Simulation summary

diamond-cubic germanium, zinc interstitial, at the measured lattice, charge +1, spin 1/2, about Td symmetry, nucleus: Ge with 4 Ge at 2.45 to 2.51 Å and 1 Zn at 2.87 Å, 2.87 Å from the atom with the most spin, mean of 6 alike by PBEsol on HSE06 geometries (remark: probably depends on the cell's size; the isotropic part lacks core polarization) => isotropic ⁷³Ge hyperfine constant -11.2 MHz, ⁷³Ge anisotropic hf coupling A$_{aniso}$ (A∥ = A$_{iso}$ + 2A_aniso) -0.24 MHz